Compound & Space group & System & Theory & Remark & Substitutional energy [eV] \\
\hline
BCuS2 & I-42d & Zn substituting for B, site fraction 1/10 & TM & doubtful: it includes the strain energy of another functional's geometry & 0.11 \\